Calculated properties

According to MACE-MPA-0 (machine-learned potential), tetragonal CNi3Ta8 (P422, #89) has an elastic constant C44 of 69.53 GPa, a Poisson's ratio (Hill average) of 0.373, a longitudinal speed of sound in a polycrystal of 4.650 km/s, a transverse speed of sound in a polycrystal of 2.094 km/s and an elastic Debye temperature of 284.6 K.
According to DFT-PBEsol, InBP2 (R3m) has a bulk modulus of 86 GPa.
According to DFT-r2SCAN, tetragonal HfNi2Si2 (I4/mmm, #139) has a density of states within about 0.2 eV of the Fermi level of 0.495 states/eV per atom.
At the r2SCAN+D3(BJ)-ATM level, LiLu2NbO6 (R3) (remark: doubtful: it includes the strain energy of another functional's geometry) shows a formation energy of -3.33 eV/atom.
At the optB88-vdW level, rhombohedral AgH5Rb4 (R-3m, #166) shows a volume of 21.8 Å³/atom.
At the DFT-HSE06 level, LaSeO3F (P-1) (-1.5% uniaxial strain along [001]) shows a theoretical smallest direct gap of 5.762 eV.
According to PET-OMAD-S (machine-learned potential), stannite CZTSe (-2% (110) biaxial strain) has an energy relative to the unstrained cell of 6.099 meV/atom and a mean in-plane stress, positive in tension of -2.214 GPa.
According to rVV10, tetragonal Pd7V (I4/mmm, #139) ([110] axis strained uniaxially by -1%) has a density of states within about 0.2 eV of the Fermi level of 1.063 states/eV per atom.
According to DFT-PBEsol, monoclinic Al7C2GaO8 (Cm, #8) has a bulk modulus of 126 GPa.
At the DFT-r2SCAN level, tetragonal Ga3RuSr (I4mm, #107) shows a density of states within about 0.2 eV of the Fermi level of 0.522 states/eV per atom, a Drude plasma energy (mean over directions) of 4.274 eV, a Drude plasma energy (in the basal plane) of 4.589 eV, a Drude plasma energy (along c) of 3.563 eV, a resistivity times mean free path, ρλ (mean over directions) of 15.32 10⁻¹⁶ Ω m² and a resistivity times mean free path, ρλ (in the basal plane) of 12.78 10⁻¹⁶ Ω m².
According to DFT-PBEsol, rhombohedral SrTiF6 (strontium hexafluorotitanate) (R-3m, #166) (-1.5% (0001) biaxial strain) has an energy relative to the unstrained cell of 2.574 meV/atom and a mean in-plane stress, positive in tension of -2.259 GPa.
According to DFT-HSE06, orthorhombic C3SiV2Zr2 (Imm2, #44) (at the lattice parameters of Zr2Ta2C3Si) has a theoretical band gap of 0.00 eV.
According to WC, monoclinic LaO12Ta2Y4 (Cm, #8) (remark: doubtful: it includes the strain energy of another functional's geometry) has an energy of mixing from La5Ta2O12 and Y5Ta2O12 in the C2/m structure of 16.03 meV/atom.
According to DFT-r2SCAN, tetragonal GeLaNaO4 (P4/nmm, #129) (remark: without LO-TO splitting) has a highest zone-center phonon of 855 cm-1.
At the Stillinger-Weber (force field) level, HgZnSe2 (Pmc21) shows a volume of 25.3 Å³/atom.
At the DFT-PBEsol level, monoclinic BaCa2O6Sr3 (C2/m, #12) shows a mean electronic relative permittivity of 3.965 and a long-wavelength refractive index (mean over directions) of 1.991.
According to DFT-HSE06, Zr3NiO (Cmcm) has a density of states within about 0.2 eV of the Fermi level of 0.459 states/eV per atom.
According to DFT-PBEsol, tetragonal AlInNi2Pt2Ti2 (P-4m2, #115) (at a pressure of 6 GPa) (remark: without LO-TO splitting) has a highest zone-center phonon of 348 cm-1.
At the PBEsol+D3 level, orthorhombic AlAsB2P2 (Imm2, #44) (at a pressure of 2.5 GPa) shows a theoretical smallest direct gap of 0.263 eV.
According to DFT-r2SCAN, thortveitite (Sc2Si2O7) (C2/m) (+1% uniaxial strain along [001], other dimensions held) has a lowest optical phonon at the zone centre (negative if imaginary) of 140.6 cm⁻¹, a mean electronic relative permittivity of 3.335 and a long-wavelength refractive index (mean over directions) of 1.826. Measurements on unstrained Sc2Si2O7 (C2/m) find a refractive index of 1.754 (at 589 nm, least principal value).
At the MS1 level, orthorhombic Ag2Cl3Cs (Immm, #71) shows a theoretical smallest direct gap of 2.568 eV.
According to SevenNet-0 (machine-learned potential), trigonal Ge9SiSn2 (P3m1, #156) has an elastic constant C44 of 8.93 GPa, a Poisson's ratio (Hill average) of 0.389, a Vickers hardness (empirical estimate) of 1.597 GPa, a longitudinal speed of sound in a polycrystal of 3.407 km/s, a transverse speed of sound in a polycrystal of 1.453 km/s and an elastic Debye temperature of 166.3 K.
At the DFT-PBEsol level, rhombohedral Cd3HgSeTe3 (R3m, #160) shows a volume of 32.8 Å³/atom.
According to DD-RSH-CAM, rhombohedral CdGaInO4 (R3m, #160) has a theoretical smallest direct gap of 3.048 eV.